First-principles data

LiMg7Hg7MoSe8S8 (Pm) was studied in r2SCAN+rVV10, where its maximum magnetic moment on an individual atom equals 1.76 μB, its net magnetization equals 0.00 T and its energetic preference for ferromagnetism over the lowest-lying alternative ordering equals -8 meV per magnetic atom.